Simulation summary

When AgIn5Se8 (P-42m) is calculated with PBE, the heat of formation is -0.5 eV/atom.
We ran PBE on Ho2ReOsB4 (Pmn21) and found that its heat of formation is -0.6 eV/atom.
We ran r2SCAN+rVV10 on KZnAl2As3 (No. 131) and found that its heat of formation is -0.5 eV/atom.
When Ba2Be3O4Te (No. 194) is calculated with PBE, the heat of formation is -2.5 eV/atom.
When Er3O4I (No. 63) is calculated with PBE, the heat of formation is -3.3 eV/atom.
We ran PBE on Ce3Co7P5 (I-4m2) and found that its heat of formation is -0.9 eV/atom.
We ran r2SCAN on NpRu2Si2 (I4/mmm) and found that its heat of formation is -0.9 eV/atom.
When NaNpF6 (No. 225) is calculated with r2SCAN, the heat of formation is -3.5 eV/atom.
We ran r2SCAN+rVV10 on Zr3N3I2 (No. 71) and found that its heat of formation is -1.5 eV/atom.
When cupric bromide (No. 14) is calculated with r2SCAN+rVV10, the heat of formation is -0.4 eV/atom. In experiments on CuBr2 (C2/m), the formation enthalpy is -33.8 kcal/mol (298 K).
We ran LDA on Ni2Al2Si (No. 164) and found that its heat of formation is -0.6 eV/atom.
We ran r2SCAN on CuVO3 (No. 11) (NSP calculation) and found that its heat of formation is -1.9 eV/atom.
When LaMoN2H (No. 123) is calculated with r2SCAN, the heat of formation is -1.0 eV/atom.
We ran PBE on Zn2CoO4 (No. 74) and found that its heat of formation is -1.2 eV/atom.
When K2TlAc3Se6 (I41/amd) is calculated with r2SCAN+rVV10, the heat of formation is -1.9 eV/atom.
When Rb2TaF7 (No. 115) is calculated with PBE, the heat of formation is -3.2 eV/atom.
When Ni2VSi (No. 139) is calculated with r2SCAN, the heat of formation is -0.4 eV/atom.
When cesium scandium molybdate (No. 164) is calculated with r2SCAN, the heat of formation is -2.6 eV/atom.
When CaLuCuTe3 (No. 160) is calculated with r2SCAN, the heat of formation is -1.3 eV/atom.
We ran r2SCAN on NaTl2 (Fd-3m) and found that its heat of formation is 0.0 eV/atom.
We ran r2SCAN on beryllium tungstate (No. 88) (NSP calculation) and found that its heat of formation is -2.4 eV/atom.
We ran r2SCAN on Li4Mn3O8 (No. 22) and found that its heat of formation is -2.1 eV/atom.
We ran r2SCAN+U on NiSO4·H2O (No. 15) and found that its heat of formation is -1.4 eV/atom.
We ran PBE on Tl2PtF6 (No. 164) and found that its heat of formation is -1.7 eV/atom.
When CsTi4Hg4 (No. 65) is calculated with r2SCAN, the heat of formation is 0.0 eV/atom.
When Li4MgCrN4 (No. 121) (NSP calculation) is calculated with r2SCAN, the heat of formation is -0.6 eV/atom.
When AgBiTeBr2 (No. 63) is calculated with r2SCAN+rVV10, the heat of formation is -0.5 eV/atom.
When ScNi4Al8 (I4/mmm) is calculated with r2SCAN, the heat of formation is -0.6 eV/atom.
When Ti2VCo (No. 216) is calculated with r2SCAN, the heat of formation is 0.0 eV/atom.
When RbMn2Zn2As3 (No. 99) is calculated with HSE06, the heat of formation is -0.5 eV/atom.
We ran PBE on orthorhombic lead(II) chloride and found that its heat of formation is -1.2 eV/atom. When it is measured, the formation enthalpy is -359.4 kJ/mol, or -1.242 eV/atom (C23, 298.15 K).
When Na2CrMoS4 (No. 13) is calculated with r2SCAN, the heat of formation is -1.1 eV/atom.